{"compound": "CuGa2Ir2MnTi2", "space_group": "P-4m2, #115", "method": "r2SCAN", "Vzz at the Ga nucleus [×10²¹ V/m²]": -3.44, "quadrupole asymmetry parameter for gallium": 0.42, "Ga quadrupolar coupling constant CQ (absolute value) [MHz]": 14.2, "highest-frequency Ga NQR line [MHz]": 7.31}
{"compound": "Al4Ba2PdPt3", "space_group": "P-4m2, #115", "method": "r2SCAN", "Vzz at the Ba nucleus [×10²¹ V/m²]": 1.52, "quadrupole asymmetry parameter for barium": 0.79, "Ba quadrupolar coupling constant CQ (absolute value) [MHz]": 8.65, "highest-frequency Ba NQR line [MHz]": 4.75, "Vzz at the Pd nucleus [×10²¹ V/m²]": 12.5, "quadrupole asymmetry parameter for palladium": 0.00}
{"compound": "InNb2Ni2", "space_group": "P42/mnm, #136", "method": "r2SCAN", "Vzz at the Ni nucleus [×10²¹ V/m²]": -1.88, "quadrupole asymmetry parameter for nickel": 0.54, "Ni quadrupolar coupling constant CQ (absolute value) [MHz]": 7.37, "highest-frequency Ni NQR line [MHz]": 3.86, "Vzz at the In nucleus [×10²¹ V/m²]": 10.7, "quadrupole asymmetry parameter for indium": 0.00}
{"compound": "Ac2LaRb3Se6", "space_group": "C2/m, #12", "method": "r2SCAN+rVV10", "Vzz at the La nucleus [×10²¹ V/m²]": 4.38, "quadrupole asymmetry parameter for lanthanum": 0.13, "La quadrupolar coupling constant CQ (absolute value) [MHz]": 21.8, "highest-frequency La NQR line [MHz]": 4.66, "Vzz at the Ac nucleus [×10²¹ V/m²]": 10.7, "quadrupole asymmetry parameter for actinium": 0.14}
{"compound": "Ag3RbSSe", "space_group": "C2/m, #12", "method": "r2SCAN", "Vzz at the Rb nucleus [×10²¹ V/m²]": -1.90, "quadrupole asymmetry parameter for rubidium": 0.53, "Rb quadrupolar coupling constant CQ (absolute value) [MHz]": 6.13, "highest-frequency Rb NQR line [MHz]": 3.20, "Vzz at the Se nucleus [×10²¹ V/m²]": -4.45, "quadrupole asymmetry parameter for selenium": 0.83}
{"compound": "SrLaAgTe3", "space_group": "Cmcm", "method": "r2SCAN+rVV10", "Vzz at the La nucleus [×10²¹ V/m²]": 2.03, "quadrupole asymmetry parameter for lanthanum": 0.26, "La quadrupolar coupling constant CQ (absolute value) [MHz]": 10.1, "highest-frequency La NQR line [MHz]": 2.16}
{"compound": "Cu2HfIn", "space_group": "P63/mmc, #194", "method": "r2SCAN", "Vzz at the Cu nucleus [×10²¹ V/m²]": -1.46, "quadrupole asymmetry parameter for copper": 0.00, "Cu quadrupolar coupling constant CQ (absolute value) [MHz]": 7.78, "highest-frequency Cu NQR line [MHz]": 3.89, "Vzz at the Hf nucleus [×10²¹ V/m²]": -5.83, "quadrupole asymmetry parameter for hafnium": 0.00}
{"compound": "K2O6PbTe", "space_group": "R3, #146", "method": "r2SCAN", "Vzz at the Pb nucleus [×10²¹ V/m²]": 13.2, "quadrupole asymmetry parameter for lead": 0.00, "Vzz at the Te nucleus [×10²¹ V/m²]": 0.80, "quadrupole asymmetry parameter for tellurium": 0.00}
{"compound": "AgBi", "space_group": "P21/m", "method": "r2SCAN+rVV10", "Vzz at the Ag nucleus [×10²¹ V/m²]": 2.14, "quadrupole asymmetry parameter for silver": 0.73, "Vzz at the Bi nucleus [×10²¹ V/m²]": -5.78, "quadrupole asymmetry parameter for bismuth": 0.73, "Bi quadrupolar coupling constant CQ (absolute value) [MHz]": 59.0, "highest-frequency Bi NQR line [MHz]": 9.39}
{"compound": "CGaLa4", "space_group": "Cmc21, #36", "method": "r2SCAN", "Vzz at the Ga nucleus [×10²¹ V/m²]": 4.01, "quadrupole asymmetry parameter for gallium": 0.59, "Ga quadrupolar coupling constant CQ (absolute value) [MHz]": 16.6, "highest-frequency Ga NQR line [MHz]": 8.75, "Vzz at the C nucleus [×10²¹ V/m²]": -0.37, "quadrupole asymmetry parameter for carbon": 0.62}
{"compound": "Y2HfZrAs4", "space_group": "P2/m", "method": "r2SCAN", "Vzz at the Hf nucleus [×10²¹ V/m²]": -3.55, "quadrupole asymmetry parameter for hafnium": 0.06, "Hf quadrupolar coupling constant CQ (absolute value) [MHz]": 289, "highest-frequency Hf NQR line [MHz]": 61.9, "Vzz at the Zr nucleus [×10²¹ V/m²]": -1.61, "quadrupole asymmetry parameter for zirconium": 0.01}
{"compound": "In3Pd2PtY3", "space_group": "P-62m, #189", "method": "r2SCAN", "Vzz at the Y nucleus [×10²¹ V/m²]": 1.08, "quadrupole asymmetry parameter for yttrium": 0.66, "Vzz at the Pd nucleus [×10²¹ V/m²]": 14.9, "quadrupole asymmetry parameter for palladium": 0.00, "Pd quadrupolar coupling constant CQ (absolute value) [MHz]": 237, "highest-frequency Pd NQR line [MHz]": 71.2}